DFT results

Task: estimate the PBEsol result for the (110) surface of Sc3RhNi2 in P4/mmm (8.9 Å film).
Answer: DOS within ~0.2 eV of EF 0.595 states/eV per atom

Q: What does LDA give for the (100) surface plane of LaNiAgSi₂ in P4/nmm (6.3 Å film) (remark: doubtful)?
A: The DOS within ~0.2 eV of EF is 0.759 states/eV per atom.